DFT results

Task: estimate the r2SCAN+rVV10 result for a surface Al atom (bonded to 5 O, and to O of the adsorbate; 2.0 Å below the adsorbate-free surface's top heavy atom) beside intact adsorbed hexafluoroacetylacetone (enol) on amorphous Al2O3 with 7.2 OH groups/nm² (coverage 0.90 per nm²) (remark: one small patch, and a learned potential made the glass; the surface is metastable, as it has a lower form).
Answer: d_min(Al–O) 1.84 Å, longest Al-O bond distance 2.09 Å and length of the Al-O bond to the adsorbed species 1.91 Å